First-principles data

Within scalar-relativistic r²SCAN, an isolated pair of neutral Mn and Ba atoms (lowest electronic state found, spin-unrestricted) (remark: spin-contaminated, so the true ground state's may differ) is found to have a net number of unpaired spins (0.4 Å apart) of 1, a net number of unpaired spins (2 Å apart) of 3, a net number of unpaired spins (2.2 Å apart) of 3, a net number of unpaired spins (2.4 Å apart) of 3 and a net number of unpaired spins (2.6 Å apart) of 3. an isolated system of two neutral indium atoms (lowest electronic state found, unrestricted calculation) was studied in scalar-relativistic r²SCAN, where its net number of unpaired spins (0.9 Å apart) equals 0.00, its net number of unpaired spins (1 Å apart) equals 0.00, its net number of unpaired spins (1.2 Å apart) equals 2, its net number of unpaired spins (1.3 Å apart) equals 2, its net number of unpaired spins (1.4 Å apart) equals 2 and its net number of unpaired spins (1.5 Å apart) equals 2. an isolated system of one neutral scandium atom and one neutral titanium atom (lowest electronic state found, unrestricted calculation) was studied in scalar-relativistic PBE0 (remark: unlike r2SCAN's), where its net number of unpaired spins (2 Å apart) equals 1. Within scalar-relativistic r²SCAN, an isolated system of one neutral silicon atom and one neutral zirconium atom (lowest electronic state found, unrestricted calculation) is found to have a net number of unpaired spins (1.1 Å apart) of 2, a net number of unpaired spins (1.2 Å apart) of 2, a net number of unpaired spins (1.3 Å apart) of 2, a net number of unpaired spins (1.4 Å apart) of 2, a net number of unpaired spins (1.5 Å apart) of 2 and a net number of unpaired spins (1.6 Å apart) of 2. Within scalar-relativistic r²SCAN, an isolated system of one neutral chlorine atom and one neutral zinc atom (lowest electronic state found, unrestricted calculation) is found to have a net number of unpaired spins (0.2 Å apart) of 3, a net number of unpaired spins (0.25 Å apart) of 3, a net number of unpaired spins (0.3 Å apart) of 1, a net number of unpaired spins (0.35 Å apart) of 1, a net number of unpaired spins (0.4 Å apart) of 3 and a net number of unpaired spins (0.45 Å apart) of 3. Within scalar-relativistic r²SCAN, an isolated system of one neutral vanadium atom and one neutral antimony atom (lowest electronic state found, unrestricted calculation) (remark: spin-contaminated, so the true ground state's may differ) is found to have a net number of unpaired spins (0.3 Å apart) of 2, a net number of unpaired spins (0.4 Å apart) of 0.00, a net number of unpaired spins (2 Å apart) of 2, a net number of unpaired spins (2.2 Å apart) of 2 and a net number of unpaired spins (2.4 Å apart) of 2. an isolated system of one neutral beryllium atom and one neutral xenon atom (lowest electronic state found, unrestricted calculation) was studied in scalar-relativistic r²SCAN, where its net number of unpaired spins (0.4 Å apart) equals 2, its net number of unpaired spins (0.45 Å apart) equals 2, its net number of unpaired spins (0.5 Å apart) equals 0.00, its net number of unpaired spins (0.6 Å apart) equals 2, its net number of unpaired spins (0.7 Å apart) equals 2 and its net number of unpaired spins (0.8 Å apart) equals 2. an isolated system of one neutral copper atom and one neutral iodine atom (lowest electronic state found, unrestricted calculation) was studied in scalar-relativistic r²SCAN (remark: spin-contaminated, so the true ground state's may differ), where its net number of unpaired spins (0.4 Å apart) equals 0.00 and its net number of unpaired spins (0.7 Å apart) equals 0.00.